DFT results

[r²SCAN+rVV10] hydroxylated monoclinic HfO2(001) (bridging OH density 7.6 nm⁻²), loss peak (mostly the O-H stretch of hydrogen-bonded OH bonded to two Hf; the 3rd highest in wavenumber of 3 such) in the infrared difference spectrum (after less before, reacting groups only, field normal to the surface, 20 cm-1 line width) of the step O-H* + (O)2HfCl2* → (O)3HfCl* + HCl (earlier: HfCl4 binds at O-H and loses Cl as HCl, then the grafted group loses Cl as HCl to another O-H; one surface proton had also moved), cell area 1.1 nm² (remark: such values missed their lab check in r2SCAN+rVV10; the product may have lower forms): harmonic wavenumber = 3028 cm⁻¹
[r²SCAN+rVV10] otherwise H-covered Si(110), gain peak (mostly the symmetric Ge-H stretch of GeH3 bonded to Ge) in the infrared difference spectrum (after less before, reacting groups only, field normal to the surface, 20 cm-1 line width) of the step Ge2H6(g) → GeH3* + GeH3* (at two bonded surface atoms (bare Ge and bare Ge)), 1.3 nm² cell (remark: the product may have lower forms): harmonic wavenumber = 2115 cm⁻¹
[r²SCAN+rVV10] α-cristobalite SiO2(101) with 4.9 single silanols per nm², gain peak (mostly the O-H stretch of hydrogen-bonded OH bonded to Si) in the infrared difference spectrum (after less before, reacting groups only, field normal to the surface, 20 cm-1 line width) of the step Hf-O-H* + Hf(NMe2)4 → Hf-O-Hf(NMe2)3* + HNMe2 (earlier: HfCl4 binds at O-H and loses Cl as HCl, then H2O replaces the grafted group's Cl with OH, releasing HCl (three times)), 1.6 nm² cell (remark: such values missed their lab check in r2SCAN+rVV10; the product may have lower forms): harmonic wavenumber = 2211 cm⁻¹
[rev-vdW-DF2] Mo(110) with no preadsorbed species, band of the scissor of CH2 bonded to C and Ru (mixed with the C-C stretch of CH2 bonded to C and Ru; 2 modes per cell) at the reacting site after the step Ru(dmbd)(CO)3 → Ru(dmbd)(CO)2* + CO* (dmbd = 2,3-dimethylbutadiene), cell area 1.1 nm² (remark: such values missed their lab check in r2SCAN+rVV10; the product may have lower forms): intensity-weighted band center in the harmonic approximation = 1458 cm⁻¹